First-principles data

MgLaScCd in #216 / HSE06 / elastic modulus C44 42.60 GPa / ν_VRH 0.273 / longitudinal sound speed in the polycrystalline material 4.132 km/s / polycrystalline transverse sound velocity 2.308 km/s / Debye characteristic temperature from elastic data 255.4 K
Ba2Zn2SiPb in #187 / TM / DOS within ~0.2 eV of E_F 0.371 states/eV per atom
Ti2AgAl3 in #156 / PET-OMAD-S (machine-learned potential) / E_f -0.12 eV/atom
MgPt2Si2 in C2/m / PBEsol / DOS within ~0.2 eV of E_F 0.275 states/eV per atom / modulus of rigidity (Hill average) 57.46 GPa / isotropic Young's modulus in the Voigt–Reuss–Hill (VRH) scheme 152.5 GPa / ν_VRH 0.327 / longitudinal sound speed in the polycrystalline material 4.836 km/s / polycrystalline transverse sound velocity 2.452 km/s
CdSn4Te5 in #79 / HSE06 / DOS within ~0.2 eV of E_F 0.080 states/eV per atom
WRu5 in #189 / PBEsol / min. optical phonon freq. at Γ (imag. as negative) 144.0 cm^-1 / ρ_ph(300 K) in the ab plane 14.35 μΩ cm / e-ph resistivity at 300 K (I ∥ c) 16.33 μΩ cm / electron-phonon coupling parameter 0.417 / electron mean free path at 300 K 6.309 nm
ZrS2Br2 in #12, -1% (001) biaxial strain / HSE06+D3 / maximum distance from S to its first-shell neighbors 2.036 angstrom / strain perpendicular to the (001) plane 0.552 %
Pt5Pb3 in #65 / LDA / DOS within ~0.2 eV of E_F 0.562 states/eV per atom
LiAgPb2Br6 in #146 / HSE06 / calculated band gap E_g 3.99 eV
AuTlBr4 in #12, -2.25% (010) biaxial strain / r2SCAN+rVV10 (remark: without LO-TO splitting) / top zone-centre optical mode 243 cm^-1
theta-MnN in #139, -1.5% uniaxial strain parallel to [110] / HSE06 / calculated band gap E_g 0.00 eV
Y2Ir2Ga in Immm / vdW-DF3-opt1 / cell volume per atom 19.7 Å³ per atom
CoZn2Al6 in #189 / r²SCAN / DOS within ~0.2 eV of E_F 0.384 states/eV per atom
In2Ga2N3As in #156 / r2SCAN+D4 / calculated band gap E_g 0.00 eV
LaPdNi4 in #65 / r²SCAN / magnetization M 0.28 Bohr magnetons per atom
SrCaO2 in #123, superlattice with 3/3 periodicity / PBEsol / average lattice thermal conductivity at 300 K 5.773 W/mK / κ_L (⊥ c, 300 K) 6.167 W/mK / lattice contribution to the c-axis thermal conductivity at 300 K 4.986 W/mK / lattice thermal conductivity (κ_xx + κ_yy + κ_zz)/3 at 300 K with one isotope per element 5.792 W/mK
Nb4S3Se5 in P3m1, +2.4% uniaxial strain along [1-100], other dimensions held / r2SCAN+D3(BJ) / min. optical phonon freq. at Γ (imag. as negative) 10.78 cm^-1
Ca2InGaP2 in #99, at 3 GPa / HSE06 / cell volume per atom 23.3 Å³ per atom
Mg3BN3 in #123, relaxed from P4/mmm / r²SCAN (remark: doubtful) / reciprocal of the direction-averaged inverse hole effective mass 1.045 m_0
HfNi2Cu in P4/mmm / OFR2 / cell volume per atom 13.1 Å³ per atom
chalcopyrite CdSiP2, -1.5% biaxial strain parallel to (001), zero out-of-plane strain / rMGGAC / calculated min. direct gap 1.935 eV [experiment: unstrained CdSiP2 (I-42d): smallest direct gap 2.65 eV (298 K)]
ZrPtZnIn in #216 / LDA (remark: doubtful: it includes the strain energy of another functional's geometry) / E_f -0.58 eV/atom
YNi2Zn4 in #139 / WC / E_f -0.33 eV/atom
TlHHfF6 in #1 / r²SCAN (remark: doubtful: it includes the strain energy of another functional's geometry) / E_f -3.08 eV/atom